Calculated properties

Formula; Case; Theory; Remark; Result
Ru(0001) surface with a 1/4 ML p(2×2) oxygen adlayer in hcp hollow sites; "surface Ru atom (bonded to O and 9 Ru, and to C of the adsorbate; 1.1 Å below the adsorbate-free surface's top heavy atom) beside intact adsorbed hexafluoroacetylacetone (enol), coverage 0.99 × 10¹⁴ cm⁻²"; r2SCAN ΔSCF on r2SCAN+rVV10 geometries; its lab check passed, but had no case like this; "binding energy Eb of the ruthenium 3d5/2 level with respect to the Fermi energy after calibration to one experimental line 280.04 eV; binding energy offset of the ruthenium 3d5/2 photoemission peak from the substrate's own peak 0.05 eV; Ru 3d5/2 BE shift from the substrate line (initial-state part only) 0.00 eV; final-state contribution to the Ru 3d5/2 core-level shift relative to the substrate peak 0.05 eV"
pristine RuAl(110); "surface Ru atom (bonded to 6 Al and 4 Ru, and to 2 C of the adsorbate; 0.1 Å above the adsorbate-free surface's top heavy atom; one of 2 alike) beside intact adsorbed benzotriazole, coverage 1.00 × 10¹⁴ cm⁻²"; PBEsol ΔSCF on r2SCAN+rVV10 geometries; "its lab check passed, but had no case like this; its calibration, in a metal, may not carry over"; binding energy Eb of the ruthenium 3d5/2 level with respect to the Fermi energy after calibration to one experimental line 278.94 eV